First-principles data

Ti4RuAg in P4/mmm, #123 by r2SCAN → states at the Fermi level 0.47 per eV per atom
CoNiB2 in Amm2, #38 by r2SCAN → states at the Fermi level 0.28 per eV per atom
Ti3Cu2Ga in P4/mmm, #123 by r2SCAN → states at the Fermi level 0.60 per eV per atom
CaNiO3 in I4/mcm by r²SCAN+U → states at the Fermi level 0.23 per eV per atom